Calculated properties

Calculations on a free-standing (100) slab, 1.1 nm thick, of CoSi (cobalt monosilicide) (P2₁3) (20 atomic planes, top and bottom both Co/Si-terminated, each 0.87 Å from the next Co/Si layer inward as cut, ordered overlayer of 5.2 F adatoms per nm² on the upper surface) with PBEsol on rescaled r²SCAN geometries (remark: not checked against measurements) yield an adsorption energy per F atom (against ½ F2, negative if bound, without zero-point energy) of -3.76 eV. With r²SCAN, we obtain for wurtzite-type ZnO with lithium substituted on 8.33% and indium on 8.33% of the cation sites (σ = 0, single SQS configuration, Zn₄₀Li₄In₄O₄₈) (remark: not checked against measurements) an electromechanical coupling kt² of 8.9 %. Calculations on Clᵢ in zinc-blende boron monophosphide (F4̄3m) with DD-RSH-CAM (remark: a lower state may be missing; this method missed its lab check) yield a transition level above valence band (+1/0) of 1.38 eV and a transition level below conduction band (+1/0) of 0.57 eV. With DD-PBE0 on HSE06 geometries, we obtain for a vacancy of Al in α-Al2O3 (R-3c) (charge -1, spin 1, about C1 symmetry) a net spin on all the Al atoms of -0.03 electrons and a net spin on all the O atoms of 2.03 electrons. Calculations on antipolar o-Hf₀.₅Zr₀.₅O₂ (Pbca) (in-plane lattice fixed to the polar phase's (001) plane at -3% biaxial strain, most stable orientation of this phase, one Hf₁₆Zr₁₆O₆₄ special quasirandom structure) with LDA (remark: not checked against measurements) yield a shortest edge of the pseudocubic cell of 4.847 Å, a middle edge of the pseudocubic cell of 5.042 Å and a longest edge of the pseudocubic cell of 5.237 Å. Calculations on the gas-phase reaction Al(C2H5)2I → AlH(C2H5)I + C2H4 with transition-state theory on ωB97M(2)//PBE0-D3(BJ) with Lindemann falloff (remark: the same calculation in ωB97M-V missed its lab check on main-group rates) yield a log10 of the rate constant in s⁻¹ (300 °C, in 100 Pa of N2) of -0.3. Calculations on CH4 adsorbed on Al/Ni-terminated NiAl(110) precovered with 12.8 Al per nm² (0.94 nm² cell) with rev-vdW-DF2 yield a net Bader charge on the adsorbate of -0.03 e, a work function change on adsorption of -0.01 eV and a highest harmonic wavenumber of the adsorbate of 3053 cm-1. With r²SCAN+rVV10, we obtain for polar orthorhombic (Pca21) Hf₀.₅Zr₀.₅O₂ with Sc on 12.5% of the cation sites and Ta on 12.5% of the cation sites (σ = 0, single SQS configuration, Hf₁₂Zr₁₂Sc₄Ta₄O₆₄) (remark: not checked against measurements) a lattice constant a of 5.229 Å, a lattice constant b of 5.010 Å and a lattice constant c of 5.041 Å. Calculations on [Cu(H₂O)₆]²⁺ + H₂NSO₃⁻ = [Cu(H₂NSO₃)(H₂O)₅]⁺ + H₂O (aqueous) (ligand, in any protonation state: sulfamate) with r²SCAN-D4/SMD//B3LYP-D4 with no outer waters (remark: the same calculation in ωB97M-V/SMD missed its lab check; the method's mean absolute error on like measurements is 8.8 log units) yield a log10 of the binding constant at 25 °C of 5.5. Calculations on Sn_Ga in monoclinic gallium sesquioxide (Ga_oct site, charge state +1, n_def = 1 × 10²⁰ cm⁻³, scattering by free carriers not included, isotropic average) with HSE06 (partly with r²SCAN force constants) + T-matrix and Boltzmann transport (remark: the same calculation in r2SCAN missed its lab check on dopants that give free carriers; the defect's scattering is probably a little low) yield a lattice thermal conductivity at 300 K (free paths limited by boundaries to 20 nm) of 5.41 W/(m K), a lattice thermal conductivity at 300 K (free paths limited by boundaries to 100 nm) of 8.59 W/(m K) and a lattice thermal conductivity at 300 K (free paths limited by boundaries to 1000 nm) of 12.8 W/(m K). Calculations on an O atom (bonded to 1 In, 1 Ga and 2 Zn at 1.86 to 2.20 Å) in InGaZnO₄ (amorphous) (quenched, defect-free, sample ID 6) with r²SCAN with semicore states (remark: such values missed their lab check; a learned potential made the glass) yield a quadrupole coupling C_Q of ¹⁷O of -2.87 MHz. Calculations on Zn at the coincidence interface of Cu(111) with β-Si3N4(0001) (most stable interstitial site, one solute atom per 0.50 nm², matched at 9:1 surface cells, rotated by 0°, Si3N4 strained by -0.3% and -0.3%) with r²SCAN (remark: not checked against measurements; an idealized interface, with no sites tried inside the Si3N4) yield a segregation energy from a substitutional site in bulk Cu (negative if bound) of 0.70 eV. With LAK + Boltzmann transport with a constant relaxation time, we obtain for BaCuSb (P63/mmc) (r2SCAN structure) (remark: the same calculation in r2SCAN missed its lab check on Hall coefficients for a constant mean free path; without dispersion, so weakly bound layers or chains may lie too far apart; its Fermi surface is small, so slight doping could change this greatly; it has a gap, or nearly one, in some functional, so may be no metal; the mean Hall coefficient's sign depends on the scattering that is assumed; so anisotropic that a polycrystal's value can lie far from the mean) an ordinary weak-field Hall coefficient at 295 K (negative if electron-like) (field along a) of 390 ×10⁻¹⁰ m³/C, an ordinary weak-field Hall coefficient at 295 K (negative if electron-like) (field along c) of 1120 ×10⁻¹⁰ m³/C and an ordinary weak-field Hall coefficient at 295 K (negative if electron-like) (averaged over directions) of 634 ×10⁻¹⁰ m³/C. Calculations on a two-atom system of uncharged Kr and W in free space (lowest-lying state found, measured from the free-atom dissociation limit) with scalar-relativistic LDA (remark: not checked against measurements) yield an interaction energy (0.8 Å apart) of 550.7 eV, an interaction energy (0.9 Å apart) of 342.2 eV and an interaction energy (1 Å apart) of 217.6 eV. Calculations on the reaction O-H* + Hf(NMe2)4 → O-Hf(NMe2)3* + HNMe2 (Hf(NMe2)4 = tetrakis(dimethylamido)hafnium) at a full inhibitor layer of ethanol (bound by EtOH + OH* → C2H5O* + H2O; 3.4 per nm²) on amorphous MoO₃, OH coverage 4.1 nm⁻² (native MoOx model) (10 Pa gas pressure, 1.46 nm² cell) with transition-state theory on rev-vdW-DF2//r²SCAN+rVV10 (remark: not checked against measurements; a structure isn't fully relaxed; from a constrained structure, not a true saddle; may be too low, as electrons probably enter the slab's coarsely sampled conduction band; one patch of a glass that a learned potential made; with estimated vibrations) yield a log10 of the net rate per site in s⁻¹, ignoring competing reactions (150 °C) of 3.9, a log10 of the net rate per site in s⁻¹, ignoring competing reactions (250 °C) of 2.8 and a log10 of the net rate per site in s⁻¹, ignoring competing reactions (350 °C) of 1.8. With r²SCAN+rVV10, we obtain for the reaction Hf-N + HF → Hf-F + H-N of one molecule with one Hf-N bond in amorphous Hf2Si2O5N2 (at one 2.21 Å bond picked for a low transition state, with the attacked Hf bonded to 3 O and 4 N, and the leaving N to 2 Si and 2 Hf at angles of 94°, 94° and 142° to the bond, in the product) (remark: a learned potential made the glass; other bonds change too; the molecule splits at another bond first; the attacked bond doesn't fully break) a distance from the attacked Hf to the leaving N of 2.36 Å, a distance from the attacked Hf to the molecule's F of 2.22 Å, a distance from the molecule's F to the transferred H of 2.25 Å and a distance from the leaving N to the transferred H of 1.03 Å. Calculations on interstitial oxygen diffusion in AlAs (aluminium arsenide) (path: the lowest for long-range travel, charge 0) with r²SCAN (remark: a rival form or path lies close; not checked against measurements) yield a migration volume (positive if pressure raises the barrier) of -6.8 Å³, a slope of the migration barrier with tensile biaxial strain in the (001) plane (minimum over orientations) of 27 meV/%, a slope of the migration barrier with tensile biaxial strain in the (001) plane (maximum over orientations) of 46 meV/%, a slope of the migration barrier with tensile strain under uniaxial stress along [110] (minimum over orientations) of -6 meV/% and a slope of the migration barrier with tensile strain under uniaxial stress along [110] (maximum over orientations) of 45 meV/%. Calculations on the gas-phase reaction HfI4 → HfI3 + I with a collision-limit estimate on ωB97M-V//PBE0-D3(BJ) with Lindemann falloff (remark: not checked against measurements) yield a log10 of an upper bound on the rate constant in s⁻¹ (300 °C, in 100 Pa of N2) of -14.1. With r²SCAN+rVV10, we obtain for tetragonal (P42/nmc) Hf0.5Zr0.5O2 with Y on 3.12% of the cation sites, Ga on 3.12% of the cation sites and compensating vacancies on 1.56% of the O sites (stress-free, one quasi-random Hf15Zr15YGaO63 cell) an effective coordination number of Ga of 4.0, a mean bond length of Ga of 1.873 Å, an effective coordination number of O of 3.3 and a mean bond length of O of 2.132 Å. With ωB97M-V/SMD//B3LYP-D4, we obtain for the aqueous cleavage of the Si-O bond of Si(OH)-O at a corner of the cube Si8O12, whose other corners bear H (a cluster model of SiO2) by HF2⁻ (3 additional explicit H₂O, etchant at 1 mol L⁻¹, associative reaction path) (remark: this method missed its lab check) a gas-phase electronic part of the Gibbs energy barrier at 25 °C of -93.7 kJ/mol, a continuum solvation part of the Gibbs energy barrier at 25 °C of 76.8 kJ/mol, a zero-point part of the Gibbs energy barrier at 25 °C of 9.4 kJ/mol, a thermal enthalpy part of the Gibbs energy barrier at 25 °C of -0.9 kJ/mol and an entropic (-TΔS) part of the Gibbs energy barrier at 25 °C of 59.7 kJ/mol. Calculations on the aqueous cleavage of the Si-C bond of Si(OH)3-CH2OH (a cluster model of a low-k film, as made or after a plasma) by F⁻ (3 additional explicit H₂O, etchant at 1 mol L⁻¹, associative reaction path) with DLPNO-CCSD(T)/CBS//B3LYP-D4 plus ωB97M-V/SMD solvation (remark: this method missed its lab check; the change with temperature is unreliable) yield a log10 of the Eyring rate per bond in s⁻¹ (80 °C, 1 mol/L of etchant) of -9.6. With RPBE-D3//r²SCAN+rVV10, we obtain for AlCl₃ on Si(100)-(2×1) with each dimer atom capped by a single F (coverage 0.85 per nm², reacted: split into AlFCl2 (with F from the surface, on F) and Cl (on Si), 1 Al-Cl bond opened) (remark: not checked against measurements; counts from the monomer, though the vapour can be largely dimers; other products may be lower) a reactive adsorption energy from the gas (negative if exothermic) of -0.80 eV. Calculations on the gas-phase reaction Ge(OtBu)4 + HF → GeF(OtBu)3 + tBuOH with PBE0-D3(BJ) (remark: not checked against measurements) yield a reaction enthalpy at 298 K of -21.1 kJ/mol and a reaction entropy at 298 K and 1 bar of 66 J/(mol K). Calculations on an O atom (bonded to 2 Ga; 3.29 Å from the defect) at interstitial H (charge +1; as a hydroxyl; nearest metals Ga at 2.5 Å, Ga at 2.5 Å, In at 2.6 Å, Ga at 2.7 Å and In at 3.1 Å) in In-Ga-Zn oxide (amorphous, 2:2:1 metal atomic ratio) with r²SCAN (remark: such values missed their lab check; a learned potential made the glass) yield a quadrupole coupling C_Q of ¹⁷O of -5.78 MHz and a field-gradient asymmetry η of 0.72.